AlGa2PSb2 (I-4m2), on the lattice of AlGa2PAs2 / HSE06 / calculated band gap: 1.0 eV
Li$_2$SiS$_3$ (Cmc2$_1$, #36), under 4 GPa pressure / HSE06 / calculated band gap: 4.2 eV